Calculated properties

Compound; Case; Functional; Remark; ΔG(separated reactants → reactant complex) at 25 °C [kJ/mol]; Gibbs activation energy ΔG‡ of TS1 measured from the separate reactants (2 H transfers with formation of the Ge-O bond, 25 °C) [kJ/mol]; G_rel of the 1st intermediate (adduct, T = 25 °C, referenced to separated reactants) [kJ/mol]; G(TS2) − G(separated reactants) for H transfer at 25 °C [kJ/mol]; G(INT2, adduct) − G(separated reactants) at 25 °C [kJ/mol]; Gibbs energy of the third transition state relative to the separated reactants (2 Ge-O bonds form, Ge-Ge breaks and O-O breaks, 25 °C) [kJ/mol]
aqueous oxidation of the Ge-Ge bond of Ge(OH)2-Ge on an edge of a ten-atom cage cut from germanium and capped with H, as on a (100) face (a cluster model of germanium) by peracetic acid; microsolvated by 3 additional H2O, c(etchant) = 1 mol/L, oxidation in multiple steps; LC-ωPBE-D3(BJ)/SMD//B3LYP-D4; this method missed its lab check; 13.1; 73.0; 71.1; 70.9; 35.5; 125.1